Relaxed structures from a DFT study of one Ar atom in silicon-rich hydrogenated amorphous silicon nitride (SiN:H) with 13% H (modelled as Si52N56H16)

They can include metastable forms, forms that only their symmetry keeps from distorting, and reference structures, such as a clean host or a free molecule. Many lattices were held, and may come from another functional. Learned potentials proposed many of the starting structures, and made any amorphous part.

A cell of the film with one added Ar (1 Ar, 16 H, 56 N and 52 Si atoms), relaxed in r2SCAN+rVV10:
125
Lattice="11.099 -0.0398 -0.0153 -0.0393 11.3021 -0.1179 -0.0156 -0.1183 11.2209" pbc="T T T"
Si 3.171 7.518 -0.066
Si 0.879 5.431 0.042
N 1.462 7.1 -0.036
Si 8.297 7.842 -0.046
N 7.495 9.348 -0.01
Si 10.703 1.636 0.27
Si 1.702 2.599 0.309
N 10.362 5.147 0.538
N 9.94 8.083 0.453
N 4.979 10.034 0.504
Si 3.605 4.745 0.567
N 1.945 4.311 0.828
N 9.407 2.648 0.874
N 4.072 6.373 0.947
Si 0.833 10.487 0.874
Si 7.451 5.992 1.042
H 4.428 1.137 1.058
Si 3.498 9.404 1.101
N 2.49 10.795 1.07
Si 6.374 9.419 1.279
Si 3.012 1.114 1.432
H 5.305 3.288 1.371
N 11.039 0.463 1.488
N 4.342 3.581 1.502
Ar 8.275 0.316 1.647
Si 5.477 6.441 1.987
H 6.12 1.508 2.135
Si 10.427 8.293 2.082
Si 10.04 5.54 2.233
N 0.648 9.428 2.196
N 6.339 7.994 2.293
N 8.477 6.268 2.44
H 6.744 10.285 2.374
N 0.052 6.845 2.55
Si 9.356 2.612 2.743
N 3.267 8.593 2.665
N 2.807 1.736 3.025
Si 3.643 3.204 3.041
N 9.161 8.857 3.129
N 10.129 4.111 3.248
Si 10.793 0.724 3.262
Si 7.851 7.713 3.342
Si 1.914 9.418 3.426
H 5.95 10.839 3.358
Si 6.17 1.748 3.586
N 4.983 6.038 3.588
N 7.822 2.523 3.749
N 5.094 3.05 3.927
Si 3.767 7.383 3.859
N 2.324 6.356 4.044
H 8.019 5.081 4.131
Si 0.768 7.005 4.09
N 5.552 0.153 4.182
Si 2.016 0.96 4.332
Si 9.593 10.163 4.288
N 2.681 10.707 4.257
Si 2.463 4.678 4.392
Si 5.172 4.6 4.663
N 1.073 8.595 4.691
H 8.29 10.68 4.806
Si 7.892 3.854 4.908
Si 10.557 4.425 4.937
Si 4.298 10.414 4.901
N 10.655 6.151 4.957
N 4.339 8.595 5.005
N 1.077 3.915 5.221
N 3.725 4.791 5.539
N 6.445 4.182 5.744
N 2.447 1.603 5.898
Si 7.467 7.921 5.879
N 9.259 3.855 5.996
Si -0.016 9.182 6
N 6.21 6.805 6.256
Si 10.335 6.933 6.404
Si 5.085 8.101 6.5
N 6.485 9.2 6.543
H 10.945 1.378 6.649
Si 1.499 2.88 6.57
N 4.453 10.952 6.568
H 4.822 2.244 6.891
N 8.812 7.567 6.89
H 7.004 0.488 7.037
Si 3.77 1.206 7.024
Si 6.351 5.289 7.01
Si 3.333 5.129 7.116
N 0.147 2.143 7.328
Si 6.063 10.672 7.277
H 1.127 10.783 7.367
N 10.561 5.534 7.473
N 0.275 10.226 7.49
N 2.511 3.732 7.646
N 2.269 6.463 7.617
Si 9.272 4.411 7.707
N 4.861 5.288 7.85
H 8.982 1.245 7.882
N 7.65 4.93 8.077
Si 3.358 7.777 8.133
H 2.566 9.008 8.347
Si 0.738 6.097 8.481
Si 9.206 7.927 8.549
Si 10.106 1.891 8.607
N 10.896 7.465 9.031
N 9.126 9.609 8.985
N 6.12 10.433 9.024
Si 10.705 10.414 9.139
H 2.17 11.032 9.142
N 9.612 3.433 9.231
Si 3.17 0.857 9.29
Si 2.454 3.824 9.325
Si 4.893 5.744 9.494
N 1.085 4.856 9.623
Si 7.278 5.615 9.623
N 8.171 7.098 9.58
N 4.02 7.257 9.652
Si 7.704 10.24 9.805
N 10.562 0.777 9.858
N 2.343 2.253 9.933
N 3.855 4.515 10.112
H 8.113 0.302 10.306
Si 5.084 11.096 10.32
N 0.504 9.741 10.509
Si 0.191 8.045 10.621
H 5.97 0.881 11.004
Si 9.284 3.872 10.954
N 7.763 4.661 11.016

A cell of the film with one added Ar (1 Ar, 16 H, 56 N and 52 Si atoms), relaxed in r2SCAN+rVV10:
125
Lattice="11.099 -0.0398 -0.0153 -0.0393 11.3021 -0.1179 -0.0156 -0.1183 11.2209" pbc="T T T"
Si 0.858 5.432 0.005
N 7.559 9.392 -0.042
Si 10.631 1.585 0.251
Si 1.644 2.607 0.291
N 9.963 8.031 0.369
Si 3.589 4.768 0.539
N 10.344 5.078 0.509
N 5.042 10.123 0.564
N 9.29 2.566 0.83
N 1.925 4.322 0.797
Si 0.82 10.451 0.806
N 4.079 6.401 0.907
H 4.378 1.175 1.036
Si 7.444 6.023 0.996
N 2.475 10.795 1.031
Si 3.549 9.434 1.082
Si 6.514 9.592 1.292
N 10.912 0.356 1.412
Si 2.962 1.12 1.406
H 5.273 3.303 1.352
N 4.305 3.588 1.47
Si 5.487 6.554 1.948
Si 10.474 8.207 1.986
H 6.19 1.454 2.051
N 0.667 9.37 2.113
Si 10.025 5.477 2.196
H 7.14 10.613 2.158
N 6.39 8.131 2.291
N 8.464 6.216 2.395
N 0.082 6.758 2.474
N 3.28 8.59 2.627
Si 9.274 2.559 2.677
N 2.744 1.734 3.004
Si 3.598 3.196 3.003
N 9.224 8.731 3.031
Si 10.661 0.627 3.169
N 10.098 4.044 3.209
Si 7.873 7.682 3.297
Si 1.911 9.406 3.362
Si 6.152 1.73 3.502
N 4.995 6.074 3.54
N 7.766 2.554 3.673
H 6.222 10.777 3.657
Si 3.759 7.383 3.833
N 5.063 3.024 3.867
N 2.32 6.354 4.023
Si 0.756 6.984 4.032
H 8.017 5.106 4.09
N 5.574 0.132 4.161
Si 9.541 10.032 4.163
N 2.662 10.703 4.206
Si 1.951 0.939 4.305
Si 2.439 4.671 4.367
Si 5.155 4.592 4.593
N 1.052 8.587 4.618
H 8.136 10.27 4.591
Si 7.872 3.877 4.85
Si 10.532 4.407 4.891
N 10.624 6.139 4.886
Si 4.272 10.408 4.865
N 4.326 8.599 4.976
N 1.052 3.914 5.205
N 3.72 4.779 5.491
N 6.424 4.197 5.684
Ar 9.026 0.973 5.812
Si 7.461 7.943 5.837
N 2.38 1.577 5.879
Si -0.041 9.162 5.928
N 9.227 3.882 5.959
N 6.205 6.826 6.224
Si 10.323 6.919 6.346
Si 5.075 8.113 6.47
N 6.472 9.224 6.519
N 4.394 10.926 6.55
Si 1.461 2.875 6.559
H 4.774 2.223 6.819
N 8.808 7.576 6.842
H 0.199 1.151 7.018
Si 3.723 1.192 6.994
Si 6.334 5.301 6.957
H 6.87 0.548 7.065
Si 3.328 5.12 7.071
Si 6.009 10.678 7.281
N 0.172 2.11 7.393
N 10.558 5.522 7.414
N 0.28 10.225 7.424
H 1.266 10.513 7.409
N 2.506 3.729 7.612
N 2.263 6.458 7.568
Si 9.248 4.43 7.671
N 4.851 5.292 7.807
N 7.629 4.944 8.033
H 8.878 1.306 8.105
Si 3.346 7.774 8.086
H 2.547 8.999 8.302
Si 0.728 6.093 8.426
Si 9.193 7.949 8.496
Si 10.095 1.927 8.643
N 9.12 9.642 8.92
N 10.885 7.465 8.956
N 6.12 10.463 9.031
Si 10.705 10.417 9.085
H 2.174 11.038 9.14
N 9.6 3.478 9.216
Si 3.16 0.875 9.282
Si 2.437 3.829 9.295
Si 4.878 5.755 9.452
N 8.151 7.125 9.528
N 1.067 4.862 9.581
Si 7.259 5.639 9.576
N 4.016 7.273 9.604
N 10.58 0.769 9.838
Si 7.725 10.288 9.79
N 2.321 2.265 9.926
N 3.834 4.536 10.081
Si 5.099 11.15 10.33
H 8.124 0.337 10.354
N 0.517 9.725 10.43
Si 0.202 8.035 10.537
Si 9.231 3.852 10.926
H 5.973 0.96 10.982
N 7.727 4.684 10.977
N 1.453 6.987 11.124
Si 3.164 7.427 11.115
Si 8.285 7.745 11.126
